Sb4GaPAs4 (space group R3m) by DFT (PBEsol) → atomic volume 29.8 Å³ per atom
InAlO$_3$ (space group Cmc2$_1$, no. 36) by HSE06+D3(BJ) → atomic volume 11.9 Å³ per atom
MgZnO$_2$ (space group R3m, no. 160), (0001) in-plane biaxial strain of -1% by rigid-ion Morse (force field) → atomic volume 11.7 Å³ per atom
SrCo2GeP (space group I4mm) by r2SCAN meta-GGA → atomic volume 17.1 Å³ per atom